DFT results

crystal, symmetry, method, incompressibility [GPa]
Tl2Pd3Se2, "R-3m, no. 166", PET-OMAD-S (machine-learned potential), 62
Mo6SbAs, "Pm-3, no. 200", SG4, 247